Simulation summary

r2SCAN+rVV10 run on GeBPO5 (Pna2_1, No. 33) finished: crystal density = 2.95 g/cm3, energy relative to the most stable decomposition products = 68 meV atom⁻¹, cohesive energy per atom = 5.70 eV per atom
r2SCAN run on Ni2Pd3 (P-3m1), (0001) surface finished: E_vac − EF = 4.6 eV
r2SCAN run on Ag2InAlO4 (Pbcn) finished: V/N = 13 Å^3/atom
r2SCAN+rVV10 run on NbCo2As3 (P-6m2, No. 187), without spin polarization finished: crystal density = 8.17 g/cm3, cohesive energy per atom = 4.72 eV per atom, total density of states (TDOS) at EF = 0.431 per eV per atom
r2SCAN+rVV10 run on WMo2O7 (Pc, No. 7) finished: E_form = -2.2 eV per atom
r2SCAN+rVV10 run on CoGaTaS5 (R3m, No. 160) finished: E_form = -0.8 eV per atom
r2SCAN run on SrZnGa2S5 (P212121) finished: E_form = -1.2 eV per atom
HSE06 run on Bi2NiO6 (P4_2/mnm, No. 136) finished: net spin moment = 0.0 μ_B/atom
r2SCAN+U run on CuGaVO5 (Pnma) finished: net spin moment = 0.0 μ_B/atom
r2SCAN run on AgNbO4 (P-1, No. 2) finished: V/N = 14 Å^3/atom
evGW0 run on MoS2 (P63/mmc) finished: calculated band gap = 1.8 eV
r2SCAN+rVV10 run on Sc2Se3 (C2/m) finished: net spin moment = 0.0 μ_B/atom
r2SCAN+U run on ferberite (iron tungstate) finished: net spin moment = 0.0 μ_B/atom
r2SCAN+rVV10 run on Cu3Te2 (P2_1/m, No. 11), without spin polarization finished: crystal density = 7.20 g/cm3, cohesive energy per atom = 3.55 eV per atom, total density of states (TDOS) at EF = 0.443 per eV per atom
r2SCAN run on La3Rh2Ge4 (C2/m, No. 12) finished: V/N = 22 Å^3/atom
HSE06 run on wurtzite GeSi (P63mc) finished: calculated band gap = 1.0 eV; vs observed: Si0.5Ge0.5 (alloy, amorphous): optical gap = 1.43 eV (film, hydrogenated a-Si,Ge:H, about 50 at.% Ge, magnetron sputtered, Tauc plot)